C6H8Na2O11S2 (P-1) by HSE06 → theoretical bandgap energy 4.31 eV
Cu2Co(AsO4)2 (P-1) by r²SCAN+U → theoretical bandgap energy 1.31 eV
SrDyAl3O7 (Cmm2) by HSE06 (remark: 4f levels left out) → theoretical bandgap energy 5.91 eV
ZnNiHfO₄ (Imma) by HSE06 → theoretical bandgap energy 4.16 eV
TaFe₄ (I4/m) by r2SCAN → theoretical bandgap energy 0.00 eV
K₃Ag₂NiCl₈ (P3̄m1) by r²SCAN+U+rVV10 → theoretical bandgap energy 0.00 eV
Ba₂CaRhO₆ (Fm3̄m) by HSE06 → theoretical bandgap energy 1.13 eV
SrCaMgBr₆ (P3̄1c) by r²SCAN+rVV10 → theoretical bandgap energy 5.03 eV